Computed values

According to r2SCAN+U+rVV10, KMo2O2Cl7 (space group C2/c) has a quadrupole coupling size (Mo) of 6.22 MHz, a highest NQR line (Mo) of 1.78 MHz, a field gradient Vzz (O) of -2.83 ×10²¹ V/m², a field gradient's asymmetry (O) of 0.41, a quadrupole coupling size (O) of 1.75 MHz and a highest NQR line (O) of 0.509 MHz.

According to r2SCAN+rVV10, C18H18Cl2N2O2 (space group P-1) has a quadrupole coupling size (N) of 4.00 MHz, a highest NQR line (N) of 3.26 MHz, a field gradient Vzz (Cl) of 34.3 ×10²¹ V/m², a field gradient's asymmetry (Cl) of 0.07, a quadrupole coupling size (Cl) of 67.8 MHz and a highest NQR line (Cl) of 33.9 MHz.

At the r2SCAN+rVV10 level, RbPbCuS2 (space group P2/c) shows a quadrupole coupling size (S) of 6.91 MHz and a highest NQR line (S) of 3.48 MHz.

According to DFT-r2SCAN, CaMgPt2Al2 (space group P-3m1) has a quadrupole coupling size (Mg) of 3.23 MHz, a highest NQR line (Mg) of 0.970 MHz, a field gradient Vzz (Al) of 2.85 ×10²¹ V/m², a field gradient's asymmetry (Al) of 0.00, a quadrupole coupling size (Al) of 10.1 MHz and a highest NQR line (Al) of 3.03 MHz.

At the r2SCAN+rVV10 level, orthorhombic RuPd2Te6 (space group #58) shows a quadrupole coupling size (Ru) of 44.4 MHz and a highest NQR line (Ru) of 13.3 MHz.

At the r2SCAN+rVV10 level, SrN2I2 (space group C2/m) shows a quadrupole coupling size (N) of 5.70 MHz, a highest NQR line (N) of 4.27 MHz, a field gradient Vzz (I) of -2.36 ×10²¹ V/m², a field gradient's asymmetry (I) of 0.06, a quadrupole coupling size (I) of 39.3 MHz and a highest NQR line (I) of 11.8 MHz.

According to DFT-r2SCAN, monoclinic GaCuTeS (space group #9) has a quadrupole coupling size (S) of 11.6 MHz and a highest NQR line (S) of 6.62 MHz.

According to DFT-r2SCAN, LaAu2InSn (space group P4/nmm) has a quadrupole coupling size (In) of 99.0 MHz, a highest NQR line (In) of 16.5 MHz, a field gradient Vzz (Sn) of 3.28 ×10²¹ V/m² and a field gradient's asymmetry (Sn) of 0.00.

According to DFT-r2SCAN, hexagonal InTi6Sb2 (space group #189) has a quadrupole coupling size (Sb) of 106 MHz and a highest NQR line (Sb) of 31.7 MHz.

At the DFT-r2SCAN level, Nb6CoGa (space group Pm-3) shows a quadrupole coupling size (Co) of 6.85 MHz, a highest NQR line (Co) of 1.40 MHz, a field gradient Vzz (Ga) of -0.25 ×10²¹ V/m², a field gradient's asymmetry (Ga) of 0.35, a quadrupole coupling size (Ga) of 1.03 MHz and a highest NQR line (Ga) of 0.524 MHz.

According to DFT-r2SCAN, orthorhombic Zn10LaSr (space group #47) has a quadrupole coupling size (La) of 5.91 MHz and a highest NQR line (La) of 1.23 MHz.

At the DFT-r2SCAN level, tetragonal Y4Ge2N (space group #139) shows a quadrupole coupling size (N) of 1.94 MHz and a highest NQR line (N) of 1.46 MHz.

According to r2SCAN+U, orthorhombic VMgO3 (space group #63) has a quadrupole coupling size (V) of 9.82 MHz and a highest NQR line (V) of 2.10 MHz.

At the DFT-r2SCAN level, TiCo4Si2 (space group P42/mnm) shows a quadrupole coupling size (Co) of 13.2 MHz, a highest NQR line (Co) of 2.52 MHz, a field gradient Vzz (Si) of 1.89 ×10²¹ V/m² and a field gradient's asymmetry (Si) of 0.76.

According to DFT-r2SCAN, tetragonal Cr2V (space group #139) has a quadrupole coupling size (Cr) of 0.637 MHz and a highest NQR line (Cr) of 0.318 MHz.

At the DFT-r2SCAN level, tetragonal ZnTi4Hf (space group #123) shows a quadrupole coupling size (Zn) of 5.09 MHz and a highest NQR line (Zn) of 1.53 MHz.

At the DFT-r2SCAN level, orthorhombic Rh5NiTi2 (space group #55) shows a quadrupole coupling size (Ni) of 2.30 MHz and a highest NQR line (Ni) of 1.28 MHz.

At the DFT-r2SCAN level, Ba2Sr3Mg2 (space group Cmmm) shows a quadrupole coupling size (Mg) of 1.16 MHz and a highest NQR line (Mg) of 0.343 MHz.

According to r2SCAN+U+rVV10, monoclinic SnMnKCl5 (space group #15) has a quadrupole coupling size (Mn) of 14.2 MHz, a highest NQR line (Mn) of 4.01 MHz, a field gradient Vzz (Sn) of -8.51 ×10²¹ V/m² and a field gradient's asymmetry (Sn) of 0.14.

At the DFT-r2SCAN level, LaNiRhGaP (space group P4/nmm) shows a quadrupole coupling size (Ga) of 16.0 MHz, a highest NQR line (Ga) of 8.02 MHz, a field gradient Vzz (P) of -1.45 ×10²¹ V/m² and a field gradient's asymmetry (P) of 0.00.

At the r2SCAN+rVV10 level, CaIn2Te4 (space group I422) shows a quadrupole coupling size (In) of 35.2 MHz, a highest NQR line (In) of 5.82 MHz, a field gradient Vzz (Te) of -33.9 ×10²¹ V/m² and a field gradient's asymmetry (Te) of 0.21.

At the DFT-r2SCAN level, LaZrS3 (space group Pnma) shows a quadrupole coupling size (Zr) of 21.0 MHz and a highest NQR line (Zr) of 6.28 MHz.

At the r2SCAN+U level, tetragonal GaGeMoO6 (space group #102) shows a quadrupole coupling size (Ge) of 12.9 MHz, a highest NQR line (Ge) of 2.11 MHz, a field gradient Vzz (Mo) of 10.3 ×10²¹ V/m², a field gradient's asymmetry (Mo) of 0.79, a quadrupole coupling size (Mo) of 5.46 MHz and a highest NQR line (Mo) of 1.49 MHz.

At the r2SCAN+U level, monoclinic Rb2CuV2O12P2 (space group #14) shows a quadrupole coupling size (Cu) of 59.6 MHz, a highest NQR line (Cu) of 30.0 MHz, a field gradient Vzz (V) of 8.76 ×10²¹ V/m², a field gradient's asymmetry (V) of 0.56, a quadrupole coupling size (V) of 11.0 MHz and a highest NQR line (V) of 2.28 MHz.